Calculated properties

## MgZn7O8 in C2, neutral Zn vacancy (site 4 of 4), 32-atom cell
DFT (PBEsol) results
remark: doubtful: the moment doesn't fit the electron count, so bands are partly filled on this k-mesh
calculated largest E_g near the Fermi energy: 1.157 eV
calculated E_gap (HOMO-LUMO): 0.000 eV